formula  symmetry  functional  E_form [eV/atom]
TaNbZnNi  P4mm  rSCAN  -0.12